Calculated properties

Formula; Space group; Case; Theory; Remark; net spin moment [μ_B/atom]
Cr-Ir compound Cr5Ir; P4/mmm; under an applied pressure of 2 GPa; GGA-PBEsol; doubtful; 0.10